| Formula | Symmetry | System | Method | Result |
|---|---|---|---|---|
| trigonal Ga3BN2P2 | P3m1, No. 156 | - | HSE12s | DOS within ~0.4 eV of EF 0.032 states/eV per atom |
| orthorhombic ZrIrGa2 | Cmcm, No. 63 | (110) slab, 7.7 Å thin film | PET-OMAD-S (machine-learned potential) | surface energy σ 2.00 J/m2 |
| orthorhombic Ca2In3 | Fdd2, No. 43 | (100) slab, 10.8 Å thin film | r2SCAN+rVV10+SOC | DOS within ~0.2 eV of EF 0.597 states/eV per atom |
| ZrAuGe2 | C2/m | neutral Au interstitial, 32-atom cell | PBEsol | DOS within ~0.4 eV of EF 0.398 states/eV per atom |